Calculated properties

a shorted capacitor of wurtzite Al0.67Sc0.33N (0001) between Pt(111) electrodes, 8 cation planes thick, ordered alloy with zigzag chains of the rarer cation, fcc Pt strained to fit the film, abrupt single-domain model, with 1 N removed and 1 O added for each outermost cation at its top interface, polarized toward the top interface, planes counted from the interface that the polarization points away from / r2SCAN+rVV10 (remark: not checked against measurements) / Bader charge averaged over the cations in cation plane 7: 2.25 e / Bader charge averaged over the cations in cation plane 8: 2.14 e